Calculated properties

MgO (space group Fm-3m), Cu on Mg's site, charge +1, spin 1, about Oh symmetry, nucleus: Mg with 6 O at 2.07 to 2.21 Å, 4.24 Å from the atom with the most spin, mean of 6 alike; PBEsol on HSE06 geometries; ²⁵Mg quadrupolar coupling constant C_Q: 4.14 MHz; Voronoi spin population of the atom: 0.007 electrons